DFT results

Task: estimate the r2SCAN+U+rVV10 result for TlMgTiCl<sub>6</sub> (Cc, no. 9).
Answer: m*<sub>h</sub>,b 6.2 m0 and hole effective mass at 16° from the a axis 16 m0

Q: What does r2SCAN+rVV10 give for Tl4HfS4 (P-1)?
A: The hole effective mass m<sub>h</sub>* at 11° to the [1−10] axis is 1.2 m0, the m<sub>h</sub>* (11° from c) is 2.1 m0 and the hole effective mass m<sub>h</sub>* at 14° to the [110] axis is 2.7 m0.

Q: What does r2SCAN+rVV10 give for KGdCl<sub>4</sub> (P-1, no. 2)?
A: The hole effective mass m<sub>h</sub>* at 19° to the [1−10] axis is 2.8 m0, the hole effective mass m<sub>h</sub>* at 17° to the [10−1] axis is 4.2 m0 and the hole effective mass m<sub>h</sub>* at 13° to the [111] axis is 10 m0.

Task: estimate the r2SCAN+U result for Mn<sub>2</sub>CrNpO<sub>8</sub> (Cmm2, no. 35).
Answer: m*<sub>h</sub>,b 1.7 m0 and hole effective mass along the a axis 7.1 m0

Q: What does r2SCAN+rVV10 give for RbZnRuCl<sub>6</sub> (P312, no. 149)?
A: The hole effective mass in the ab plane is 13 m0 and the effective hole mass along the crystallographic c axis is 26 m0.

Q: What does r2SCAN+U+rVV10 give for NaVCl<sub>4</sub> (C2/c, no. 15)?
A: The m<sub>h</sub>* (9° from c) is 1.7 m0, the m*<sub>h</sub>,b is 3.5 m0 and the effective hole mass along a direction tilted 9° from the normal to the b–c plane is 8.0 m0.

Q: What does r2SCAN give for CaMg<sub>2</sub>(PO<sub>4</sub>)<sub>2</sub> (P-3, no. 147)?
A: The hole effective mass in the ab plane is 20 m0 and the effective hole mass along the crystallographic c axis is 3.7 m0.

Q: What does r2SCAN give for SrZrO<sub>3</sub> (Cmcm, no. 63)?
A: The m*<sub>h</sub>,b is 1.8 m0, the effective hole mass along the crystallographic c axis is 1.9 m0 and the hole effective mass along the a axis is 15 m0.